Computed values

Q: What does WC give for alpha-elemental tin [Fd-3m]?
A: The density of states within about 0.2 eV of the Fermi level is 0.070 states/eV per atom.

Q: What does DFT (PBE) give for VMo2CrN4 [P-6m2] (with the lattice vectors of TaMo2CrN4) (remark: doubtful)?
A: The density of states within about 0.2 eV of the Fermi level is 0.511 states/eV per atom.

Q: What does DFT-LDA give for Cr2PI [Pmn21]?
A: The density of states within about 0.2 eV of the Fermi level is 0.667 states/eV per atom and the largest spin moment on one atom is 3.413 μB.

Task: estimate the DFT (PBE) result for FeTi2P2Cl2 [Cm] (remark: doubtful: the average over energy may be far from the value at the Fermi level itself, and can even change the other way).
Answer: density of states within about 0.2 eV of the Fermi level 0.808 states/eV per atom

Q: What does DFT (PBEsol) give for ZrNb3WC5 [R3m]?
A: The density of states within about 0.2 eV of the Fermi level is 0.315 states/eV per atom.

Task: estimate the r²SCAN+rVV10 result for titanium monoaluminide (TiAl) [P4/nmm].
Answer: density of states within about 0.2 eV of the Fermi level 0.857 states/eV per atom and mean Fermi velocity 3.654 10⁵ m/s

Task: estimate the r2SCAN meta-GGA result for InAgO [P4/mmm].
Answer: density of states within about 0.2 eV of the Fermi level 0.150 states/eV per atom and mean Fermi velocity 7.671 10⁵ m/s

Task: estimate the PBE+D3(BJ) result for CdSn3O4 [P4mm].
Answer: density of states within about 0.2 eV of the Fermi level 0.073 states/eV per atom

Task: estimate the DFT (PBE) result for Zr3CN2 [Immm].
Answer: density of states within about 0.2 eV of the Fermi level 0.285 states/eV per atom

Q: What does revTPSS give for WMoSi4 [C2/m]?
A: The density of states within about 0.2 eV of the Fermi level is 0.080 states/eV per atom.

Q: What does DFT (PBE) give for PbSiGe2 [P-4m2] (remark: doubtful)?
A: The density of states within about 0.2 eV of the Fermi level is 0.104 states/eV per atom.

Task: estimate the DFT (PBEsol) result for GdCoNi4 [Cmmm] (under uniaxial strain of +1.5% in the [100] direction).
Answer: density of states within about 0.2 eV of the Fermi level 1.210 states/eV per atom, spin polarisation near the Fermi level -54.25 %, largest spin moment on one atom 6.718 μB, energy relative to the unstrained cell 1.641 meV/atom and uniaxial stress, positive in tension 2.641 GPa

Task: estimate the DFT (PBEsol) result for In2AsSb [Pmm2].
Answer: density of states within about 0.2 eV of the Fermi level 0.397 states/eV per atom

Task: estimate the DFT-LDA result for TaGa3 [I4/mmm].
Answer: density of states within about 0.2 eV of the Fermi level 0.181 states/eV per atom

Q: What does PW91 give for fcc wolfram?
A: The density of states within about 0.2 eV of the Fermi level is 1.299 states/eV per atom and the mean Fermi velocity is 4.723 10⁵ m/s.

Task: estimate the DFT (PBE) result for Ti2TaMoSi4 [Pmm2] (biaxially strained by +1.5% in the (001) plane).
Answer: density of states within about 0.2 eV of the Fermi level 0.495 states/eV per atom

Q: What does DFT (PBE) give for ZrNb2CrN4 [Cm]?
A: The density of states within about 0.2 eV of the Fermi level is 0.385 states/eV per atom, the spin polarisation near the Fermi level is -5.22 % and the largest spin moment on one atom is 1.834 μB.

Task: estimate the r2SCAN meta-GGA result for C15 ZrMo2 (+1.6% (001) biaxial strain, out-of-plane dimension fixed).
Answer: density of states within about 0.2 eV of the Fermi level 0.531 states/eV per atom, energy relative to the unstrained cell 12.31 meV/atom and mean in-plane stress, positive in tension 6.406 GPa

Q: What does MS2 give for Nb2Cu3Ag [R-3m]?
A: The density of states within about 0.2 eV of the Fermi level is 1.639 states/eV per atom.

Task: estimate the DFT (PBEsol) result for Sn3SiGe4 [Cm].
Answer: density of states within about 0.2 eV of the Fermi level 0.116 states/eV per atom

Task: estimate the DFT (PBE) result for ScCu [Pm-3m] (with the lattice vectors of ScAg).
Answer: density of states within about 0.2 eV of the Fermi level 0.826 states/eV per atom, mean Fermi velocity 4.271 10⁵ m/s, shear modulus (Hill average) 26.39 GPa, Young's modulus (Hill average) 65.27 GPa, elastic constant C11 72.68 GPa and elastic constant C12 25.60 GPa

Task: estimate the DFT (PBEsol) result for Re3Fe3Pt2 [Amm2].
Answer: density of states within about 0.2 eV of the Fermi level 0.807 states/eV per atom, spin polarisation near the Fermi level 46.55 % and largest spin moment on one atom 1.716 μB

Q: What does DFT (PBE) give for PbSnSbBi [R3m]?
A: The density of states within about 0.2 eV of the Fermi level is 0.538 states/eV per atom and the mean Fermi velocity is 6.480 10⁵ m/s.

Task: estimate the AM05 result for MnVP2 [Pmn21] (under uniaxial strain of -3% in the [100] direction).
Answer: density of states within about 0.2 eV of the Fermi level 0.820 states/eV per atom, energy relative to the unstrained cell 7.336 meV/atom and uniaxial stress, positive in tension -6.401 GPa